Simulation summary

When SrIrO3 [R-3c] is calculated with r²SCAN, the iridium 5d occupation number per atom is 6.7, the centre of gravity of the occupied Ir 5d states with respect to the Fermi energy is -3.77 eV, the oxygen 2p occupation number per atom is 5.0 and the centre of gravity of the occupied O 2p states with respect to the Fermi energy is -4.27 eV.

We ran HSE on TiPaO₄Cl [C2/m, No. 12] and found that its theoretical energy band gap is 4.0 eV.